Calculated properties

| Crystal | Symmetry | Case | Functional | Remark | Result |
|---|---|---|---|---|---|
| otherwise H-covered Si(110) | - | band of the Ge-Si stretch of SiH2 bonded to Cl and Ge (one mode per cell) at the reacting site after the step SiH2Cl2(g) → SiH2Cl* + Cl* (at two bonded surface atoms (bare Ge and bare Ge)), 1.3 nm² cell | rev-vdW-DF2 | not checked against measurements; the product may have lower forms; less sure, as it couples to atoms that were held | IR intensity per cell with the field normal to the surface 0.0 km/mol |
| amorphous gallium zinc oxide with an atomic Ga:Zn ratio of 5:1 | - | Ga atom (bonded to 4 O at 1.83 to 1.87 Å) (the 3rd highest in coupling of 3 such), pristine, quenched model 7 | HSE06 on r2SCAN geometries | such values missed their lab check; a learned potential made the glass | NQCC C_Q for Ga-71 -11.7 MHz |
| reaction SiH2I2* → SiHI2* + H* on Si-terminated PtSi(011) (axes b < a < c) precovered with 3.8 CH3 per nm² | - | 1.58 nm² surface supercell | rev-vdW-DF2 | - | stretched Si-H bond length in the TS geometry (bond breaking) 1.54 Å; absolute value of the transition-state imaginary frequency, frozen slab 41 cm⁻¹; Q_ads^TS (Bader, net) -0.17 e; ZPE difference between transition state and initial state -0.05 eV |
| diffusion of the pair of substitutional Zn and a vacancy on Al sites along the Σ3 (112)[1-10] symmetric tilt grain boundary in L12 Al3Sc | - | - | DFT-PBEsol | not checked against measurements | point-defect segregation energy from bulk Al3Sc (negative if exothermic) -0.25 eV |
| cadmium(II) telluride | F-43m | stretched equally in all directions within (111), thickness unconstrained | DFT-r2SCAN | - | biaxial modulus in the linear elastic regime 72 GPa |
| V_O near the a-La2O3/a-SiO2 interface | - | 4.9 Å from interface 1 in a-La2O3, coordinated by 4 La | DFT-HSE06 | one site in one model; the glass itself may hold the carrier; includes a wider rearrangement of the stack; the carrier is trapped on other atoms nearby; not converged with the cell's size; this method missed its lab check | thermodynamic transition level ε(0/-1) relative to the valence band maximum of amorphous La2O3 4.29 eV; trap depth below the conduction band of amorphous La2O3, 0/-1 transition 0.43 eV; thermodynamic transition level ε(0/-1) relative to the valence band maximum of amorphous SiO2 6.43 eV; trap depth below the conduction band of amorphous SiO2, 0/-1 transition 1.04 eV; thermodynamic transition level ε(-1/-2) relative to the valence band maximum of amorphous La2O3 4.48 eV; trap depth below the conduction band of amorphous La2O3, -1/-2 transition 0.25 eV |
| Ruddlesden-Popper Sr5Ti4O13 with 1 K for Sr and 1 Ta for Ti in 2 formula units | - | lowest arrangement found, stress-free, space group C2 | r2SCAN+rVV10 | not checked against measurements | average length of the bonds to tantalum 1.977 Å; shortest Ta–X bond (X = any bonded atom) 1.937 Å; effective coordination number (ECoN) of Ta 6; maximum displacement of tantalum atoms from their ideal sites 0.02 Å; maximum displacement of oxygen atoms from their ideal sites 0.34 Å |
| otherwise clean GaSb(110) surface | - | reaction Cl* → Cl(g) (desorption of a radical) at a surface Ga atom, next to an unterminated Sb atom, 1.58 nm² supercell | RPBE//r2SCAN+rVV10 | not checked against measurements | desorption energy, ΔE_des 2.61 eV |
| O at an interstitial site in amorphous In-Ga-Zn oxide (In:Ga:Zn = 3:1:1 at. ratio) | - | site where it relaxes to a peroxide ion at charge 0, O bonded to In (2.23, 2.26 Å) and its partner O to In (2.08 Å), Ga (2.14 Å), E_F at the conduction band bottom, against ½O2 | HISS | a learned potential made the glass; not checked against measurements, and a related check on crystals missed; a single hole may be bound too weakly; one site in one model; includes a lasting rearrangement of the glass | E_f (q = -1) 0.28 eV |
| loss of one H atom from adsorbed CH3OH to the Ru(10-15) surface, leaving CH3O* and H*, at a CO precoverage of 8.9 per nm² | - | 1.35 nm² surface supercell | optB88-vdW//rev-vdW-DF2 | the same calculation in rev-vdW-DF2 missed its lab check on clean surfaces' barriers; the layer rearranges into a higher form than its reference, and a lower one may exist; the search may have missed a lower arrangement of the layer | forward activation barrier from the adsorbed reactant 0.62 eV; E_TS − E(separately adsorbed products) 0.99 eV; transition-state energy relative to that on the clean surface, both referenced to the gas phase 0.25 eV |
| amorphous indium gallium oxide with an atomic In:Ga ratio of 1:2 | - | O atom (neighbours Ga at 1.93 Å (which has 4 O), In at 2.17 Å (5 O), In at 2.25 Å (5 O), In at 2.37 Å (6 O)), defect-free, melt-quenched sample 4, broadened by 1 eV, energy scale aligned to the experimental peak of ZnO | r2SCAN with half a core hole | such values missed their lab check; a learned potential made the glass | oxygen K-edge photoabsorption onset (defined by σ reaching 0.25 Mb) 532.08 eV; E_centroid (O K-edge XAS, 528–548 eV) 538.31 eV; oxygen K-edge absorption peak energy (1st of 2 peaks) 533.7 eV; hν at the 2nd of 2 O K-edge absorption maxima 538.3 eV |
| InGaZnO4 (amorphous, quench rate = 270 K/ps) | - | O atom (neighbours Zn at 2.07 Å (which has 4 O), In at 2.12 Å (6 O), In at 2.15 Å (6 O), In at 2.17 Å (5 O)), defect-free, melt-quenched sample 5, broadened by 1 eV, energy scale aligned to the experimental peak of ZnO | LAK with a full core hole on r2SCAN geometries | not checked against measurements; a learned potential made the glass | σ_peak (O K-edge absorption, 1st of 3 peaks) 1.01 Mb; oxygen K-edge photoabsorption cross section at peak 2 of 3 0.62 Mb; maximum cross-section of the 3rd of 3 peaks in the O K-edge absorption spectrum 0.74 Mb |
| clean W(110) | - | band of the skeletal bend at C bonded to three C and Ru (the 2nd highest in wavenumber of 3 such; 2 modes per cell) at the reacting site after the step Ru(dmbd)(CO)3 → Ru(dmbd)(CO)2* + CO* (dmbd = 2,3-dimethylbutadiene), 1.1 nm² supercell | DFT-PBEsol | such values missed their lab check in r2SCAN+rVV10; the product may have lower forms | intensity-weighted centroid of the harmonic frequencies 482 cm⁻¹ |
| reconstructed α-cristobalite SiO2(101) with NH2, after replacing 2.5 NH2 per nm² by F | - | reaction NH2(surface) + HF(g) → F(surface) + NH3(g), surface unit cell of 1.63 nm² | HSE06//r2SCAN+rVV10 | not checked against measurements; the surface is metastable, as it has a lower form | coverage-averaged reaction energy, 0 → this coverage -0.86 eV; coverage-averaged reaction energy, 1.2 nm⁻² → this coverage -0.85 eV |
| CO(ads) → C(ads) + O(ads) on RuAl(110) with Al/Ru termination | - | - | harmonic transition-state theory on r2SCAN+rVV10//rev-vdW-DF2 | the same calculation in rev-vdW-DF2 missed its lab check on barriers; the slab's lower magnetic state isn't used | log10(k_1/s⁻¹), forward step, T = 200 °C -6.2; log10(k_1/s⁻¹), forward step, T = 300 °C -3.1; log10(k_1/s⁻¹), forward step, T = 400 °C -0.8; 300 °C reverse rate constant per site at unit coverages, log10(k/s⁻¹) -4.5; common logarithm of the reaction probability per molecule striking the surface from the gas at 300 °C 0.0 |
| amorphous gallium zinc oxide with an atomic Ga:Zn ratio of 2:1 | - | O atom (bonded to 2 Ga and 2 Zn; 2.10 Å from the defect) at interstitial H (charge +1; as a hydroxyl; nearest metals Ga at 2.3 Å, Zn at 2.6 Å, Zn at 2.6 Å, Ga at 3.0 Å and Zn at 3.3 Å) | DFT-r2SCAN | not checked against measurements; a learned potential made the glass; without the cell's charged background, about 0.2 eV higher per unit of positive charge; with the core hole its sign may differ | O 1s binding energy shift without final-state effects, relative to the O average in the defect-free film -0.07 eV; defect-induced initial-state shift in the O 1s binding energy of the same atom 0.00 eV |
| non-crystalline La2O3 layer over a non-crystalline HfO2 underlayer | - | O atom (bonded to 4 La at 2.25 to 3.15 Å; 6.3 Å from the defect's centre; 4.9 Å into the amorphous La2O3 from the other interface) at an O vacancy (charge +2; 3.5 Å into the amorphous La2O3 from the interface) in a stack | r2SCAN ΔSCF on HSE06 geometries | atoms' shifts narrowly missed their lab check; one small model of the interface; includes a wider rearrangement of the stack | O 1s chemical shift from the average binding energy in the bulk-like region of the amorphous La2O3 in the absence of the defect -0.03 eV |
| rutile titanium(IV) oxide | - | Pd-for-Ti substitution, charge +1, spin 1/2, about C1 symmetry, nucleus: Ti with 6 O at 1.82 to 2.19 Å, 2.19 Å from the atom with the most spin | PBEsol on HSE06 geometries | a lower, rearranged state exists | ∫(ρ↑ − ρ↓) dV over the atom's Voronoi cell -0.013 electrons |
| 4H-carborundum | - | F interstitial next to a B-for-Si substitution, 4H polytype, charge -1, spin 1/2, on the quasi-cubic site of Si, about C1 symmetry, nucleus: Si with 4 C at 1.80 to 1.91 Å, 1.8 Å from the atom with the most spin | r2SCAN on HSE06 geometries | this charge is never the stable one | ∫(ρ↑ − ρ↓) dV over the atom's Voronoi cell 0.043 electrons |
| HCOOH adsorbate on Rh(111) predosed with 1.3 hfac per square nanometre | - | 1.57 nm² cell, hfac: hexafluoroacetylacetonate | RPBE//rev-vdW-DF2 | the same calculation in rev-vdW-DF2 missed its lab check on clean surfaces | E_ads (negative if bound) -0.04 eV |
| Ge-centred dangling bond with Si₂Ge back-bonds near the SiO2/Si0.75Ge0.25(001) interface with Si0.75Ge0.25 at its own relaxed lattice constant | - | 1.4 Å into the Si0.75Ge0.25 from interface 1, total charge 0, reaction: Ge• + H2O → Ge-OH + H | r2SCAN+rVV10 + transition-state theory with a kT/h prefactor | one path at one site in one model; the released atom ends up bonded, not free; more than one step, with one saddle converged; not checked against measurements | log₁₀ of the forward reaction rate (s⁻¹) including zero-point energy at 125 °C -4.9; log₁₀ of the forward reaction rate (s⁻¹) including zero-point energy at 400 °C 2.6 |
| amorphous In-Ga-Zn oxide (In:Ga:Zn = 1:3:6) | - | O atom (bonded to 1 In and 2 Zn; 2.97 Å from the defect) at an O vacancy holding two H (charge +2; as one H on metal and a hydroxyl; the missing O was bonded to 2 Ga and 1 Zn; nearest metals Ga at 1.8 Å, Ga at 1.9 Å, Zn at 2.6 Å, Zn at 3.2 Å and Ga at 3.4 Å) | DFT-r2SCAN | such values missed their lab check; a learned potential made the glass | ¹⁷O C_Q 5.15 MHz; asymmetry parameter η of the electric field gradient tensor 0.50 |
| cobalt disilicide | Fm-3m | Rh-for-Co substitution, chemical-potential range limited by precipitation of the pure elements or by vacancies forming spontaneously, without other compounds as competing phases | PBEsol on r2SCAN geometries | not checked against measurements | dissolution energy of Rh from bulk Rh (Co-rich) 0.14 eV; dissolution energy of Rh from bulk Rh (Si-rich) -1.60 eV |
| zinc-blende gallium monoarsenide | - | Ir-for-Ga substitution, charge +1, spin 1/2, about C3v symmetry, nucleus: As with 1 Ir at 2.40 Å and 3 Ga at 2.48 Å, 2.4 Å from the atom with the most spin | PBEsol on HSE06 geometries | sensitive to the k-mesh; rough, as it's sensitive to the k-mesh; the isotropic part lacks core polarization; in a test radical the isotropic part was over 25% off the all-electron value | ⁷⁵As isotropic hyperfine coupling constant a_iso 148 MHz; axial hyperfine interaction parameter b for ⁷⁵As (where A∥ = a + 2b) 40.7 MHz |
| zirconium(IV) silicate | I41/amd | H interstitial next to a P-for-Si substitution, charge -1, spin 1/2, about C1 symmetry, nucleus: Zr with 8 O at 2.20 to 2.36 Å, with the most spin | DD-PBE0 on HSE06 geometries | hardly checked against measurements for such a metal; this charge is never the stable one; the orbital term is left out, and may be large; the isotropic part lacks core polarization | anisotropic component (A∥ − A_iso)/2 of the ⁹¹Zr hyperfine tensor 27.1 MHz |
| amorphous HfO2 surface with 6.7 OH groups per nm² | - | band of the bend of OH bonded to two Hf (the highest in wavenumber of 3 such; one mode per cell) at the reacting site before the step O-H* + SiMe3(NMe2) → O-SiMe3* + HNMe2, 1.2 nm² supercell | rev-vdW-DF2 | such values missed their lab check in r2SCAN+rVV10; one small patch, and a learned potential made the glass | harmonic normal-mode frequency 929 cm⁻¹ |
| amorphous indium zinc oxide with an atomic In:Zn ratio of 5:1 | - | O atom (bonded to 3 In; 3.83 Å from the defect) at an O vacancy holding two H (charge 0; as two H on metals; the missing O was bonded to 2 In and 1 Zn; nearest metals Zn at 1.9 Å, In at 2.2 Å, In at 2.4 Å, Zn at 3.2 Å and In at 3.4 Å) | HSE06 on r2SCAN geometries | such values missed their lab check; a learned potential made the glass; the structure isn't a minimum in HSE06 | ¹⁷O C_Q 5.25 MHz |
| a-In2O3 | - | O atom (bonded to 4 In; 2.53 Å from the defect) at interstitial H (charge -1; as a hydroxyl; nearest metals In at 2.5 Å, In at 2.6 Å, In at 2.7 Å, In at 2.8 Å and In at 2.9 Å) | DFT-r2SCAN | not checked against measurements; a learned potential made the glass; it may ionize in a larger cell; metals trap two of the electrons, and in HSE06 such forms are almost never as stable as charge +1; includes a lasting rearrangement of the glass; without the cell's charged background, about 0.2 eV higher per unit of positive charge; with the core hole its sign may differ | O 1s binding energy shift without final-state effects, relative to the O average in the defect-free film -0.18 eV; defect-induced initial-state shift in the O 1s binding energy of the same atom -0.36 eV |
| HfSiO4 | I41/amd | B on Si's site next to Si on Hf's site, charge -2, spin 1/2, about Cs symmetry, nucleus: O with 1 Si at 1.63 Å and 2 Hf at 2.08 to 2.34 Å, 4.71 Å from the atom with the most spin | r2SCAN on HSE06 geometries | - | ¹⁷O NQCC -2.71 MHz; ∫(ρ↑ − ρ↓) dV over the atom's Voronoi cell 0.007 electrons |
| intermediate no. 3 in the aqueous reaction of the OH⁻ anion that cleaves the Si-N bond of Si(NH2)2(OH)-NHSiH3, a silicon-nitride cluster model | - | 6 further explicit waters, etchant at 1 mol/L, associative path; at this point: adduct | B3LYP-D4/C-PCM | - | length of the Si–N bond to the leaving group 1.747 Å |
| short-circuited Mo(110)/HfO2(001)/Mo(110) capacitor with a polar Pca2_1 film | - | 8 cation planes thick, bcc Mo strained to fit the film, abrupt single-domain model, polarization counted from cubic fluorite, with 1/2 N added for each outermost cation at its top interface, at the top electrode | r2SCAN+rVV10 | this method missed its lab check; includes any change in the interface's bonding | n-type Schottky barrier for P away from the electrode relative to P toward it 0.09 eV; effective screening length λ_eff 0.007 Å |
| NH2/NH-terminated β-Si3N4(0001) (6.0 NH2 nm⁻², 6.0 NH nm⁻²) | - | band of the rock of NH2 bonded to Si (one mode per cell) at the reacting site after the step N-HfCl2(NH2)* + NH3 → N-HfCl(NH2)2* + HCl (earlier: HfCl4 binds at N-H and loses Cl as HCl, then NH3 replaces the grafted group's Cl with NH2, releasing HCl), 1.5 nm² supercell | rev-vdW-DF2 | such values missed their lab check in r2SCAN+rVV10; the product may have lower forms; less sure, as it couples to atoms that were held | harmonic normal-mode frequency 898 cm⁻¹ |